Relaxed structures from a DFT study of these cases:
- a layer of atomic O on the Ru/Si-terminated CsCl-type RuSi(110) surface; 9.6 O atoms/nm²
- subsurface interstitial O under the Ru/Si-terminated CsCl-type RuSi(110) surface
- inward diffusion of O at the Ru/Si-terminated CsCl-type RuSi(110) surface
- outward diffusion of O at the Ru/Si-terminated CsCl-type RuSi(110) surface
- the transition state for diffusion of O into the Ru/Si-terminated CsCl-type RuSi(110) surface

They can include metastable forms, forms that only their symmetry keeps from distorting, and reference structures, such as a clean host or a free molecule. Many lattices were held, and may come from another functional. Learned potentials proposed many of the starting structures, and made any amorphous part.

A slab (7 O, 36 Ru and 36 Si atoms), relaxed in rev-vdW-DF2 with the first 24 atoms held:
79
Lattice="8.7915 0 0 -2.9305 8.2887 0 0 0 23.9" pbc="T T F"
Ru 4.396 0 5.5
Si 1.954 0.691 5.5
Ru -0.488 1.381 5.5
Si 5.861 2.072 5.5
Ru 3.419 2.763 5.5
Si 0.977 3.454 5.5
Ru -1.465 4.144 5.5
Si 4.884 4.835 5.5
Ru 2.442 5.526 5.5
Si 0 6.216 5.5
Ru -2.442 6.907 5.5
Si 3.907 7.598 5.5
Si 0 0 7.572
Ru 6.349 0.691 7.572
Si 3.907 1.381 7.572
Ru 1.465 2.072 7.572
Si -0.977 2.763 7.572
Ru 5.373 3.454 7.572
Si 2.93 4.144 7.572
Ru 0.488 4.835 7.572
Si -1.954 5.526 7.572
Ru 4.396 6.216 7.572
Si 1.954 6.907 7.572
Ru -0.489 7.598 7.572
Ru 4.391 0.001 9.615
Si 1.952 0.701 9.64
Ru -0.488 1.39 9.632
Si 5.851 2.077 9.639
Ru 3.411 2.762 9.612
Si 0.979 3.465 9.635
Ru 7.322 4.15 9.618
Si 4.877 4.843 9.638
Ru 2.45 5.531 9.606
Si -0.001 6.23 9.633
Ru -2.442 6.917 9.623
Si 3.901 7.602 9.639
Ru 0.508 4.86 11.64
Ru 6.328 0.687 11.67
Ru 1.482 2.092 11.682
Si 7.82 2.745 11.738
Ru 5.355 3.453 11.655
Si 6.833 5.529 11.742
Ru 4.394 6.223 11.666
Ru -0.486 7.62 11.674
Si 3.913 1.372 11.783
Si 2.938 4.133 11.76
Si 1.957 6.896 11.764
Si 5.855 8.278 11.768
Ru -1.437 4.141 13.639
Ru 8.298 1.378 13.69
Si 0.927 3.544 13.749
Ru 2.467 5.484 13.716
Ru -2.432 6.889 13.704
Si 1.891 0.756 13.782
Si 5.861 2.139 13.757
Ru 3.474 2.728 13.76
Si 4.853 4.897 13.78
Si -0.058 6.287 13.765
Si 3.893 7.68 13.81
Ru 1.478 8.22 13.754
Ru 6.283 0.872 15.741
Ru 1.383 2.292 15.682
Ru 5.472 3.645 15.681
Ru 0.395 5.031 15.666
Ru 4.338 6.349 15.713
Ru -0.613 7.776 15.759
Si 3.804 2.034 16.243
Si -0.988 3.022 16.328
Si 2.709 4.692 16.274
Si 1.731 7.457 16.26
Si 6.666 6.006 16.438
O 1.023 0.629 16.849
Si 8.226 0.181 16.886
O 3.959 0.563 17.151
O 3.005 3.268 17.219
O 7 4.46 17.17
O 1.847 5.989 17.188
O 7.547 1.66 17.493
O 5.562 6.908 17.561

A slab (7 O, 36 Ru and 36 Si atoms), relaxed in rev-vdW-DF2 with the first 24 atoms held:
79
Lattice="8.7915 0 0 -2.9305 8.2887 0 0 0 23.9" pbc="T T F"
Ru 4.396 0 5.5
Si 1.954 0.691 5.5
Ru -0.488 1.381 5.5
Si 5.861 2.072 5.5
Ru 3.419 2.763 5.5
Si 0.977 3.454 5.5
Ru -1.465 4.144 5.5
Si 4.884 4.835 5.5
Ru 2.442 5.526 5.5
Si 0 6.216 5.5
Ru -2.442 6.907 5.5
Si 3.907 7.598 5.5
Si 0 0 7.572
Ru 6.349 0.691 7.572
Si 3.907 1.381 7.572
Ru 1.465 2.072 7.572
Si -0.977 2.763 7.572
Ru 5.373 3.454 7.572
Si 2.93 4.144 7.572
Ru 0.488 4.835 7.572
Si -1.954 5.526 7.572
Ru 4.396 6.216 7.572
Si 1.954 6.907 7.572
Ru -0.489 7.598 7.572
Ru 4.409 0.005 9.63
Si 1.958 0.685 9.645
Ru -0.478 1.378 9.627
Si 5.865 2.065 9.637
Ru 3.393 2.752 9.614
Si 0.978 3.441 9.633
Ru 7.319 4.137 9.601
Si 4.885 4.827 9.636
Ru 2.459 5.533 9.609
Si 0.005 6.208 9.637
Ru -2.44 6.902 9.621
Si 3.913 7.597 9.646
Ru 5.348 3.44 11.627
Ru 0.497 4.814 11.617
Ru 6.377 0.698 11.699
Ru 1.464 2.049 11.71
Si 2.937 4.113 11.737
Si -1.954 5.533 11.729
Ru 4.392 6.219 11.679
Si 1.948 6.908 11.748
Ru -0.481 7.595 11.665
Si 0.005 0.006 11.791
Si 3.918 1.387 11.775
Si -0.968 2.737 11.753
Ru 7.297 4.13 13.622
Ru 3.437 2.788 13.733
Si 4.91 4.772 13.734
Ru 2.381 5.514 13.684
Si -0.009 6.159 13.734
Ru -2.418 6.888 13.719
Ru 1.476 8.277 13.709
Si 1.997 0.658 13.824
Ru -0.487 1.407 13.793
Si 1.015 3.408 13.812
Si 3.959 7.594 13.772
Si 5.876 1.999 13.88
Ru 4.339 6.106 15.613
Ru 5.53 3.465 15.698
Ru 0.343 4.695 15.654
Ru -0.436 7.503 15.732
Ru 1.599 1.996 15.787
Ru 6.302 0.552 15.874
Si 1.886 6.609 15.904
Si 6.83 5.541 15.989
Si 3.105 3.874 16.277
Si 8.012 2.184 16.406
O 3.022 0.879 16.89
Si -2.513 8.04 16.934
O -1.108 3.7 17.018
O 2.65 5.379 17.024
O 4.692 7.621 16.973
Si 4.561 1.48 17.063
O 4.162 3.105 17.465
O -1.763 6.623 17.467
O 0.289 1.315 17.555

A slab (7 O, 36 Ru and 36 Si atoms), relaxed in rev-vdW-DF2 with the first 24 atoms held:
79
Lattice="8.7915 0 0 -2.9305 8.2887 0 0 0 23.9" pbc="T T F"
Ru 4.396 0 5.5
Si 1.954 0.691 5.5
Ru -0.488 1.381 5.5
Si 5.861 2.072 5.5
Ru 3.419 2.763 5.5
Si 0.977 3.454 5.5
Ru -1.465 4.144 5.5
Si 4.884 4.835 5.5
Ru 2.442 5.526 5.5
Si 0 6.216 5.5
Ru -2.442 6.907 5.5
Si 3.907 7.598 5.5
Si 0 0 7.572
Ru 6.349 0.691 7.572
Si 3.907 1.381 7.572
Ru 1.465 2.072 7.572
Si -0.977 2.763 7.572
Ru 5.373 3.454 7.572
Si 2.93 4.144 7.572
Ru 0.488 4.835 7.572
Si -1.954 5.526 7.572
Ru 4.396 6.216 7.572
Si 1.954 6.907 7.572
Ru -0.489 7.598 7.572
Ru 4.385 0.001 9.623
Ru -0.472 1.39 9.644
Si 5.86 2.079 9.646
Ru 3.411 2.762 9.624
Si 0.974 3.455 9.64
Ru 7.305 4.138 9.61
Si 4.891 4.833 9.644
Ru 2.457 5.533 9.605
Si -0.008 6.215 9.639
Ru -2.444 6.912 9.631
Si 3.907 7.608 9.641
Si 1.95 0.688 9.653
Ru 0.481 4.841 11.616
Ru 6.334 0.689 11.673
Si 3.919 1.386 11.739
Ru 1.509 2.094 11.732
Si 7.826 2.718 11.733
Ru 5.361 3.457 11.684
Si 2.924 4.136 11.697
Ru 4.391 6.216 11.679
Si 1.939 6.907 11.723
Ru -0.498 7.614 11.692
Si -1.937 5.503 11.767
Si 5.861 8.237 11.794
Ru 8.31 1.345 13.693
Ru -1.397 4.094 13.677
Ru 2.399 5.474 13.653
Ru 1.461 8.276 13.711
Si 1.915 0.643 13.824
Ru 3.532 2.776 13.832
Si 0.939 3.427 13.847
Si 4.786 4.928 13.767
Si -0.01 6.193 13.833
Ru 6.385 6.804 13.758
Si 3.905 7.648 13.774
Si 5.913 2.101 13.899
Ru 4.123 6.356 15.733
Ru 6.276 0.686 15.829
Ru 1.47 2.009 15.768
Ru 5.798 4.262 15.76
Ru 0.662 4.851 15.792
Si 1.848 6.958 15.795
Ru -0.424 7.624 15.778
Si 3.008 4.186 15.896
Si 4.229 1.872 16.023
O 6.833 2.566 16.681
Si -1.515 5.671 16.83
O 3.06 1.021 16.862
O 4.772 7.908 16.948
O 4.156 3.348 16.953
Si 0.36 0.346 17.242
Si -0.388 2.824 17.179
O -0.513 4.482 17.721
O -1.657 7.21 17.672
O -0.042 1.601 18.326

A slab (7 O, 36 Ru and 36 Si atoms), relaxed in rev-vdW-DF2 with the first 24 atoms held:
79
Lattice="8.7915 0 0 -2.9305 8.2887 0 0 0 23.9" pbc="T T F"
Ru 4.396 0 5.5
Si 1.954 0.691 5.5
Ru -0.488 1.381 5.5
Si 5.861 2.072 5.5
Ru 3.419 2.763 5.5
Si 0.977 3.454 5.5
Ru -1.465 4.144 5.5
Si 4.884 4.835 5.5
Ru 2.442 5.526 5.5
Si 0 6.216 5.5
Ru -2.442 6.907 5.5
Si 3.907 7.598 5.5
Si 0 0 7.572
Ru 6.349 0.691 7.572
Si 3.907 1.381 7.572
Ru 1.465 2.072 7.572
Si -0.977 2.763 7.572
Ru 5.373 3.454 7.572
Si 2.93 4.144 7.572
Ru 0.488 4.835 7.572
Si -1.954 5.526 7.572
Ru 4.396 6.216 7.572
Si 1.954 6.907 7.572
Ru -0.489 7.598 7.572
Si 1.951 0.682 9.648
Ru 8.298 1.38 9.61
Si 5.865 2.07 9.636
Ru 3.414 2.76 9.614
Si 0.975 3.452 9.644
Ru -1.465 4.144 9.628
Si 4.885 4.836 9.641
Ru 2.446 5.528 9.606
Ru -2.43 6.909 9.628
Si 3.909 7.602 9.637
Ru 1.458 8.287 9.619
Si 0.006 6.21 9.651
Ru 6.341 0.703 11.66
Si 3.9 1.396 11.729
Ru 1.45 2.047 11.659
Ru 5.356 3.452 11.661
Si 2.926 4.124 11.736
Ru 0.519 4.837 11.675
Ru 4.385 6.219 11.655
Si 1.958 6.91 11.748
Ru -0.47 7.597 11.703
Si -0.97 2.753 11.758
Si -1.947 5.527 11.756
Si 5.852 8.278 11.779
Ru 4.446 0 13.716
Ru 8.283 1.376 13.72
Ru 3.363 2.759 13.7
Ru 7.324 4.121 13.674
Si 4.896 4.854 13.716
Ru 2.458 5.553 13.716
Ru 6.343 6.882 13.704
Si 1.952 0.669 13.812
Si 5.885 2.02 13.814
Si 0.957 3.431 13.847
Si -0.026 6.118 13.839
Si 3.962 7.598 13.813
Ru 5.36 3.473 15.61
Ru -0.536 7.536 15.744
Ru 1.48 1.962 15.774
Ru 0.672 4.797 15.809
Ru 4.248 6.099 15.788
Si 1.848 6.913 15.759
Ru 6.318 0.722 15.903
Si 2.937 3.885 16.074
Si -0.781 2.494 16.579
O 5.805 5.111 16.69
O 2.953 0.898 16.89
O 4.696 7.726 16.934
Si 4.455 1.585 17.004
Si -1.455 5.672 17.047
Si -2.474 8.059 17.199
O 3.95 3.186 17.374
O -0.777 4.062 17.411
O 0.241 1.43 17.614
O -1.93 6.825 18.249

A slab (7 O, 36 Ru and 36 Si atoms), relaxed in rev-vdW-DF2 with the first 24 atoms held:
79
Lattice="8.7915 0 0 -2.9305 8.2887 0 0 0 23.9" pbc="T T F"
Ru 4.396 0 5.5
Si 1.954 0.691 5.5
Ru -0.488 1.381 5.5
Si 5.861 2.072 5.5
Ru 3.419 2.763 5.5
Si 0.977 3.454 5.5
Ru -1.465 4.144 5.5
Si 4.884 4.835 5.5
Ru 2.442 5.526 5.5
Si 0 6.216 5.5
Ru -2.442 6.907 5.5
Si 3.907 7.598 5.5
Si 0 0 7.572
Ru 6.349 0.691 7.572
Si 3.907 1.381 7.572
Ru 1.465 2.072 7.572
Si -0.977 2.763 7.572
Ru 5.373 3.454 7.572
Si 2.93 4.144 7.572
Ru 0.488 4.835 7.572
Si -1.954 5.526 7.572
Ru 4.396 6.216 7.572
Si 1.954 6.907 7.572
Ru -0.489 7.598 7.572
Ru 4.396 0.001 9.617
Ru -0.485 1.381 9.626
Si 5.863 2.072 9.64
Ru 3.411 2.759 9.612
Si 0.977 3.452 9.647
Ru 7.319 4.138 9.617
Si 4.887 4.833 9.638
Ru 2.459 5.533 9.609
Si 0 6.213 9.649
Ru 6.346 6.903 9.614
Si 3.91 7.608 9.639
Si 1.949 0.686 9.65
Ru 0.51 4.835 11.642
Ru 6.34 0.7 11.681
Si 3.899 1.393 11.739
Ru 1.471 2.065 11.682
Ru 5.352 3.451 11.661
Si 2.926 4.115 11.734
Si -1.941 5.536 11.745
Ru 4.402 6.226 11.673
Si 1.935 6.919 11.73
Ru -0.5 7.598 11.661
Si 0.004 0.007 11.787
Si -0.966 2.754 11.755
Ru -0.486 1.387 13.716
Ru 3.404 2.791 13.731
Ru -1.458 4.154 13.651
Si 4.875 4.888 13.721
Ru 2.422 5.529 13.675
Ru -2.415 6.896 13.731
Si 3.927 7.6 13.749
Ru 1.432 8.274 13.693
Si 5.877 2.073 13.841
Si -0.018 6.182 13.821
Si 1.971 0.697 13.895
Si 0.937 3.399 13.872
Ru 5.445 3.603 15.639
Ru 4.252 6.194 15.726
Si 1.831 6.858 15.735
Ru 6.265 0.645 15.75
Ru 1.525 2.026 15.825
Ru 0.571 4.795 15.756
Ru -0.445 7.586 15.799
Si 2.979 4.054 15.975
Si -1.888 5.602 16.316
O 4.682 7.852 16.833
Si 0.344 0.191 16.922
O 3.18 0.952 17.113
Si 4.569 1.842 17.139
Si 7.212 2.442 17.213
O -1.223 4.143 17.25
O 3.931 3.438 17.315
O -1.832 7.031 17.491
O -0.093 1.699 17.68
O 5.911 1.976 18.229

A slab (7 O, 36 Ru and 36 Si atoms), relaxed in rev-vdW-DF2 with the first 24 atoms held:
79
Lattice="8.7915 0 0 -2.9305 8.2887 0 0 0 23.9" pbc="T T F"
Ru 4.396 0 5.5
Si 1.954 0.691 5.5
Ru -0.488 1.381 5.5
Si 5.861 2.072 5.5
Ru 3.419 2.763 5.5
Si 0.977 3.454 5.5
Ru -1.465 4.144 5.5
Si 4.884 4.835 5.5
Ru 2.442 5.526 5.5
Si 0 6.216 5.5
Ru -2.442 6.907 5.5
Si 3.907 7.598 5.5
Si 0 0 7.572
Ru 6.349 0.691 7.572
Si 3.907 1.381 7.572
Ru 1.465 2.072 7.572
Si -0.977 2.763 7.572
Ru 5.373 3.454 7.572
Si 2.93 4.144 7.572
Ru 0.488 4.835 7.572
Si -1.954 5.526 7.572
Ru 4.396 6.216 7.572
Si 1.954 6.907 7.572
Ru -0.489 7.598 7.572
Ru 4.393 0 9.615
Ru -0.48 1.382 9.648
Si 5.862 2.077 9.647
Ru 3.414 2.762 9.623
Si 0.977 3.45 9.639
Ru 7.312 4.136 9.596
Si 4.888 4.838 9.634
Ru 2.441 5.523 9.599
Si -0.004 6.211 9.636
Ru -2.428 6.913 9.619
Si 3.906 7.596 9.642
Si 1.955 0.69 9.653
Ru 0.467 4.823 11.623
Ru 4.388 6.212 11.638
Ru 6.316 0.684 11.68
Ru 1.5 2.079 11.724
Ru 5.381 3.456 11.666
Si 2.943 4.133 11.729
Si 1.943 6.915 11.722
Ru -0.478 7.602 11.684
Si 3.913 1.377 11.757
Si -0.968 2.763 11.774
Si 6.834 5.517 11.757
Si 5.844 8.278 11.767
Ru 2.405 5.501 13.618
Ru 8.282 1.366 13.701
Ru -1.432 4.158 13.708
Ru 6.317 6.877 13.688
Si 1.913 0.633 13.792
Si 5.916 2.131 13.783
Ru 3.513 2.806 13.764
Si 0.951 3.446 13.826
Si 4.884 4.89 13.835
Si 0.008 6.159 13.793
Si 3.925 7.587 13.758
Ru 1.439 8.276 13.769
Ru 6.284 0.698 15.725
Ru 1.478 2.005 15.706
Ru 4.089 6.173 15.736
Ru -0.548 7.498 15.69
Ru 5.524 3.559 15.802
Ru 0.704 4.846 15.775
Si 3.064 3.934 16.017
Si 1.802 6.984 15.962
Si 3.834 1.289 16.121
Si -1.67 5.319 16.612
O 6.82 2.349 16.818
O 4.722 7.865 16.785
Si 0.394 0.163 17.065
Si -0.352 2.673 17.156
O 3.682 2.684 17.152
O 1.316 8.229 17.155
O -1.818 6.885 17.45
O -0.6 4.317 17.634
O 0.064 1.392 18.225

A slab (7 O, 36 Ru and 36 Si atoms), relaxed in rev-vdW-DF2 with the first 24 atoms held:
79
Lattice="8.7915 0 0 -2.9305 8.2887 0 0 0 23.9" pbc="T T F"
Ru 4.396 0 5.5
Si 1.954 0.691 5.5
Ru -0.488 1.381 5.5
Si 5.861 2.072 5.5
Ru 3.419 2.763 5.5
Si 0.977 3.454 5.5
Ru -1.465 4.144 5.5
Si 4.884 4.835 5.5
Ru 2.442 5.526 5.5
Si 0 6.216 5.5
Ru -2.442 6.907 5.5
Si 3.907 7.598 5.5
Si 0 0 7.572
Ru 6.349 0.691 7.572
Si 3.907 1.381 7.572
Ru 1.465 2.072 7.572
Si -0.977 2.763 7.572
Ru 5.373 3.454 7.572
Si 2.93 4.144 7.572
Ru 0.488 4.835 7.572
Si -1.954 5.526 7.572
Ru 4.396 6.216 7.572
Si 1.954 6.907 7.572
Ru -0.489 7.598 7.572
Ru 4.397 0.002 9.624
Ru -0.48 1.381 9.609
Ru 3.406 2.758 9.623
Si 0.97 3.444 9.632
Ru 7.311 4.138 9.6
Ru 2.449 5.53 9.61
Si 0 6.208 9.642
Ru -2.435 6.906 9.619
Si 1.955 0.681 9.65
Si 5.871 2.073 9.65
Si 4.888 4.831 9.651
Si 3.912 7.601 9.654
Ru 0.475 4.82 11.62
Ru 6.371 0.713 11.667
Si 3.931 1.384 11.738
Ru 1.447 2.055 11.683
Ru 5.364 3.465 11.667
Si 2.939 4.109 11.72
Si -1.943 5.494 11.745
Ru 4.394 6.224 11.669
Si 1.958 6.899 11.734
Ru -0.48 7.606 11.676
Si 8.781 0.003 11.77
Si 7.817 2.748 11.792
Ru 2.398 5.472 13.634
Ru 3.415 2.751 13.699
Ru 7.324 4.118 13.704
Ru -2.428 6.895 13.67
Ru 1.546 8.277 13.692
Si 2.001 0.682 13.759
Ru 8.293 1.363 13.773
Si 4.899 4.796 13.826
Si 0.033 6.032 13.789
Si 3.917 7.556 13.84
Si 0.98 3.364 13.871
Si 5.89 1.977 13.957
Ru -0.45 7.497 15.585
Ru 5.478 3.498 15.743
Si 1.814 6.809 15.734
Ru 1.633 1.852 15.787
Ru 0.655 4.671 15.814
Ru 4.069 6.042 15.771
O 6.24 6.983 15.77
Ru 6.34 0.531 15.981
Si 3.085 3.803 16.167
Si -0.641 2.009 16.584
Si -1.628 4.926 16.785
O 3.046 0.793 16.853
Si 4.544 1.489 17.035
Si 5.95 7.462 17.337
O -0.664 3.557 17.404
O 0.368 0.839 17.506
O 4.077 3.07 17.49
O 4.327 7.307 17.479
O -1.938 6.181 17.977

A slab (7 O, 36 Ru and 36 Si atoms), relaxed in rev-vdW-DF2 with the first 24 atoms held:
79
Lattice="8.7915 0 0 -2.9305 8.2887 0 0 0 23.9" pbc="T T F"
Ru 4.396 0 5.5
Si 1.954 0.691 5.5
Ru -0.488 1.381 5.5
Si 5.861 2.072 5.5
Ru 3.419 2.763 5.5
Si 0.977 3.454 5.5
Ru -1.465 4.144 5.5
Si 4.884 4.835 5.5
Ru 2.442 5.526 5.5
Si 0 6.216 5.5
Ru -2.442 6.907 5.5
Si 3.907 7.598 5.5
Si 0 0 7.572
Ru 6.349 0.691 7.572
Si 3.907 1.381 7.572
Ru 1.465 2.072 7.572
Si -0.977 2.763 7.572
Ru 5.373 3.454 7.572
Si 2.93 4.144 7.572
Ru 0.488 4.835 7.572
Si -1.954 5.526 7.572
Ru 4.396 6.216 7.572
Si 1.954 6.907 7.572
Ru -0.489 7.598 7.572
Si 1.946 0.682 9.646
Ru 8.293 1.376 9.602
Ru 3.436 2.769 9.615
Si 0.971 3.449 9.642
Ru 7.309 4.138 9.622
Ru 2.451 5.526 9.604
Si 0.002 6.212 9.641
Ru -2.417 6.911 9.619
Ru 1.444 8.283 9.604
Si 5.863 2.077 9.651
Si 4.893 4.834 9.657
Si 3.911 7.601 9.653
Ru 6.312 0.69 11.643
Ru 1.46 2.056 11.619
Ru 0.495 4.831 11.637
Ru 4.42 6.222 11.649
Si 3.907 1.393 11.71
Si -0.977 2.764 11.746
Ru 5.372 3.458 11.722
Si 2.933 4.137 11.715
Si 1.96 6.925 11.74
Ru -0.47 7.596 11.703
Si -1.952 5.529 11.786
Si 5.857 8.271 11.767
Ru 3.304 2.694 13.644
Ru 2.465 5.543 13.636
Ru 4.429 0.023 13.728
Ru 8.28 1.381 13.654
Ru -1.41 4.156 13.699
Ru 6.339 6.88 13.741
Si 1.941 0.546 13.829
Si 0.952 3.56 13.836
Si 3.943 7.64 13.782
Si 5.879 2.109 13.929
Si 4.856 4.807 13.9
Si 0.009 6.18 13.854
Ru 1.312 1.992 15.609
Si 1.947 6.996 15.735
O 3.375 2.584 15.757
Ru 0.831 4.859 15.833
Ru 4.217 6.192 15.768
Ru -0.415 7.565 15.808
Ru 6.388 0.745 15.888
Ru 5.715 3.702 15.876
Si -1.502 5.326 16.561
Si -0.779 2.575 16.665
Si 3.301 4.127 16.654
Si 4.404 1.631 16.898
O 4.78 7.777 17.033
Si -2.447 8.253 16.96
O 3.389 0.468 17.384
O -0.569 4.115 17.488
O -1.675 6.787 17.534
O 0.366 1.541 17.645
O 4.301 3.167 17.762

A slab (7 O, 36 Ru and 36 Si atoms), relaxed in rev-vdW-DF2 with the first 24 atoms held:
79
Lattice="8.7915 0 0 -2.9305 8.2887 0 0 0 23.9" pbc="T T F"
Ru 4.396 0 5.5
Si 1.954 0.691 5.5
Ru -0.488 1.381 5.5
Si 5.861 2.072 5.5
Ru 3.419 2.763 5.5
Si 0.977 3.454 5.5
Ru -1.465 4.144 5.5
Si 4.884 4.835 5.5
Ru 2.442 5.526 5.5
Si 0 6.216 5.5
Ru -2.442 6.907 5.5
Si 3.907 7.598 5.5
Si 0 0 7.572
Ru 6.349 0.691 7.572
Si 3.907 1.381 7.572
Ru 1.465 2.072 7.572
Si -0.977 2.763 7.572
Ru 5.373 3.454 7.572
Si 2.93 4.144 7.572
Ru 0.488 4.835 7.572
Si -1.954 5.526 7.572
Ru 4.396 6.216 7.572
Si 1.954 6.907 7.572
Ru -0.489 7.598 7.572
Ru 4.388 0.002 9.619
Si 1.946 0.681 9.638
Ru 8.278 1.376 9.592
Ru 3.441 2.776 9.618
Si 0.971 3.454 9.646
Ru 7.32 4.143 9.644
Ru 2.451 5.53 9.627
Ru -2.429 6.905 9.612
Si 3.909 7.603 9.647
Si 5.861 2.081 9.658
Si 4.887 4.839 9.659
Si 0.009 6.214 9.658
Ru 1.444 2.04 11.594
Ru 6.34 0.704 11.671
Si 3.887 1.379 11.698
Si -0.955 2.745 11.743
Si 2.924 4.142 11.723
Ru 0.513 4.837 11.691
Ru 4.426 6.241 11.677
Ru -0.485 7.586 11.684
Si -2.913 8.257 11.722
Ru 5.366 3.473 11.754
Si -1.947 5.54 11.751
Si 1.966 6.91 11.765
Ru 3.247 2.695 13.617
Ru 4.387 0.006 13.699
Ru -0.477 1.357 13.675
Ru -1.393 4.116 13.715
Ru 2.526 5.55 13.716
Si 1.909 0.672 13.844
Si 5.827 2.081 13.83
Ru -2.387 6.867 13.759
Si 3.933 7.651 13.826
Si 0.997 3.54 13.924
Si 4.924 4.925 13.918
Si 0.034 6.211 13.876
O 3.874 3.091 15.518
Si -0.927 2.692 15.687
Ru 6.236 0.813 15.818
Ru 0.69 4.912 15.848
Si 1.86 7.043 15.799
Ru -0.445 7.72 15.778
Ru 1.306 2.004 15.878
Ru 4.307 6.392 15.866
Ru 5.775 3.833 15.971
Si -2.086 6.115 16.396
Si 3.057 4.339 16.558
O 2.983 1.057 16.915
Si 4.373 1.946 16.851
O -1.339 4.738 16.973
O 4.569 8.076 17.221
Si 0.219 0.39 17.338
O -1.792 7.303 17.621
O 3.974 3.399 17.757
O 0.545 1.823 17.96

A slab (7 O, 36 Ru and 36 Si atoms), relaxed in rev-vdW-DF2 with the first 24 atoms held:
79
Lattice="8.7915 0 0 -2.9305 8.2887 0 0 0 23.9" pbc="T T F"
Ru 4.396 0 5.5
Si 1.954 0.691 5.5
Ru -0.488 1.381 5.5
Si 5.861 2.072 5.5
Ru 3.419 2.763 5.5
Si 0.977 3.454 5.5
Ru -1.465 4.144 5.5
Si 4.884 4.835 5.5
Ru 2.442 5.526 5.5
Si 0 6.216 5.5
Ru -2.442 6.907 5.5
Si 3.907 7.598 5.5
Si 0 0 7.572
Ru 6.349 0.691 7.572
Si 3.907 1.381 7.572
Ru 1.465 2.072 7.572
Si -0.977 2.763 7.572
Ru 5.373 3.454 7.572
Si 2.93 4.144 7.572
Ru 0.488 4.835 7.572
Si -1.954 5.526 7.572
Ru 4.396 6.216 7.572
Si 1.954 6.907 7.572
Ru -0.489 7.598 7.572
Ru 4.393 0.002 9.611
Ru -0.48 1.385 9.631
Ru 3.41 2.761 9.615
Si 0.977 3.454 9.637
Ru 7.312 4.138 9.613
Si 4.884 4.835 9.648
Ru 2.45 5.532 9.598
Si 0.003 6.212 9.639
Ru -2.431 6.912 9.62
Si 1.955 0.688 9.651
Si 5.86 2.073 9.651
Si 3.907 7.603 9.652
Ru 0.5 4.835 11.624
Ru 6.335 0.699 11.671
Ru 1.482 2.073 11.692
Ru 5.354 3.452 11.667
Si 2.937 4.123 11.738
Si -1.951 5.521 11.738
Ru 4.388 6.219 11.658
Si 1.95 6.917 11.731
Ru -0.472 7.607 11.676
Si 3.914 1.403 11.753
Si 7.815 2.747 11.751
Si 5.848 8.28 11.776
Ru -1.449 4.129 13.646
Ru 8.282 1.381 13.698
Ru 2.426 5.53 13.652
Ru 6.362 6.864 13.673
Ru 1.492 8.286 13.709
Si 1.97 0.673 13.768
Ru 3.429 2.812 13.756
Si 0.954 3.423 13.83
Si 4.899 4.861 13.824
Si -0.001 6.123 13.797
Si 3.95 7.597 13.842
Si 5.888 2.054 13.91
Ru 5.501 3.56 15.726
Si 1.811 6.857 15.745
Ru -0.545 7.442 15.721
Ru 1.42 1.988 15.756
Ru 0.638 4.756 15.772
Ru 4.162 6.176 15.772
Ru 6.236 0.672 15.942
Si 3.022 3.974 16.061
O 0.622 0.12 16.199
Si -1.953 5.574 16.665
Si 7.956 2.334 16.82
O 2.919 0.873 16.872
Si 4.396 1.591 16.948
O -1.169 4.023 17.224
O 3.962 3.185 17.386
O 4.192 7.558 17.365
Si 5.729 8.052 17.622
O -2.24 6.633 18.038
O -0.307 1.353 18.181

A slab (7 O, 36 Ru and 36 Si atoms), relaxed in rev-vdW-DF2 with the first 24 atoms held:
79
Lattice="8.7915 0 0 -2.9305 8.2887 0 0 0 23.9" pbc="T T F"
Ru 4.396 0 5.5
Si 1.954 0.691 5.5
Ru -0.488 1.381 5.5
Si 5.861 2.072 5.5
Ru 3.419 2.763 5.5
Si 0.977 3.454 5.5
Ru -1.465 4.144 5.5
Si 4.884 4.835 5.5
Ru 2.442 5.526 5.5
Si 0 6.216 5.5
Ru -2.442 6.907 5.5
Si 3.907 7.598 5.5
Si 0 0 7.572
Ru 6.349 0.691 7.572
Si 3.907 1.381 7.572
Ru 1.465 2.072 7.572
Si -0.977 2.763 7.572
Ru 5.373 3.454 7.572
Si 2.93 4.144 7.572
Ru 0.488 4.835 7.572
Si -1.954 5.526 7.572
Ru 4.396 6.216 7.572
Si 1.954 6.907 7.572
Ru -0.489 7.598 7.572
Ru 4.401 0.005 9.627
Si 1.953 0.684 9.646
Ru -0.483 1.381 9.644
Si 5.863 2.072 9.649
Ru 3.404 2.758 9.632
Si 0.978 3.451 9.642
Ru 7.32 4.137 9.599
Si 4.893 4.829 9.64
Ru 2.447 5.53 9.613
Si -0.007 6.219 9.642
Ru -2.439 6.91 9.606
Si 3.907 7.598 9.65
Ru 0.48 4.808 11.629
Ru 6.332 0.684 11.708
Si 3.905 1.408 11.749
Ru 1.48 2.064 11.723
Si 7.82 2.729 11.749
Ru 5.385 3.451 11.658
Si 2.953 4.133 11.741
Si -1.949 5.522 11.741
Ru 4.413 6.224 11.654
Si 1.928 6.925 11.722
Ru -0.504 7.596 11.667
Si 8.787 0.009 11.759
Ru 2.407 5.56 13.627
Ru 8.285 1.355 13.721
Ru 3.495 2.811 13.748
Ru -1.449 4.139 13.684
Ru 6.352 6.87 13.718
Ru 1.399 8.287 13.711
Si 0.988 3.495 13.764
Si 4.905 4.809 13.798
Si -0.027 6.249 13.805
Si 3.917 7.549 13.781
Si 1.961 0.721 13.939
Si 5.877 2.06 13.938
Ru 0.566 4.84 15.69
Ru 4.226 6.098 15.715
Ru 1.529 2.354 15.765
Si -1.9 5.519 15.78
Si 1.673 6.929 15.753
Ru 6.146 0.451 15.881
Ru 5.692 3.449 15.873
Ru -0.673 7.626 15.882
O -0.431 1.279 16.152
Si 3.264 3.94 16.154
O 2.865 0.989 16.919
Si 4.404 1.527 16.929
Si 7.652 2.608 17.187
O 0.214 3.561 17.267
O 4.214 7.483 17.325
O 4.157 3.117 17.499
Si 8.43 0.193 17.556
O -1.919 7.681 17.604
O 7.891 1.489 18.467
